Calculated properties

crystal, symmetry, method, energy of formation [eV/atom]
ScNiB4, Pbam, r2SCAN meta-GGA, -0.60
Ta5WCrC5, Cm, r2SCAN meta-GGA, -0.46